According to WC, ordered PbZr0.5Ti0.5O3 (Pmm2, orthorhombic) ((001)-plane biaxial strain: -0.8%) (remark: doubtful) has a conduction-band effective mass of 0.97 mₑ.
At the PBE+D3(BJ) level, SnAl (Pm-3m, cubic) shows a mean atomic volume of 21.7 Å3/atom.
According to PET-OMAD-S+D3(BJ) (machine-learned potential), LaLuAl2O6 (P4/mmm) (at 4 GPa) has a mean atomic volume of 10.0 Å3/atom.
According to SevenNet-l3i5 (machine-learned potential), NiPd5Ge3 (Amm2, orthorhombic) has an enthalpy of formation of -0.51 eV atom⁻¹.
At the r2SCAN level, C15 CaPd2 (Fd-3m) (at 6 GPa) shows a softest optical mode frequency at q = 0 (negative if unstable) of 65.78 cm⁻¹.
According to r2SCAN, indium trifluoride (Pm-3m, cubic) ((001)-plane biaxial strain: -1.2%) (remark: doubtful) has an orientationally averaged effective hole mass (harmonic average) of 1.423 mₑ.
According to r2SCAN, PtSn4-type Sn4Ir ((001)-plane biaxial strain: +0.75%) has a near-Fermi-level density of states (DOS, window half-width ≈ 0.2 eV) of 0.356 states/eV per atom and a mean in-plane stress σ_∥ (positive = tensile) of 1.198 GPa.
At the GW (G0W0@PBE) level, rock salt magnesium monosulfide shows a calculated direct band gap of 5.275 eV.